Calculated properties

r²SCAN run on low-density amorphous InGaZnO4 (5.53 g/cm³), O atom (bonded to 2 In, 1 Ga and 1 Zn; 2.84 Å from the defect) at an O vacancy holding two H (charge +2; as one H on metal and a hydroxyl; the missing O was bonded to 1 In, 1 Ga and 1 Zn; nearest metals Zn at 1.9 Å, In at 2.1 Å, Ga at 2.7 Å, Zn at 3.4 Å and Zn at 3.4 Å) (remark: such values missed their lab check; a learned potential made the glass; the sign means little, as η is near 1) finished: ¹⁷O quadrupolar coupling constant C_Q = 2.76 MHz, EFG asymmetry parameter η = 0.92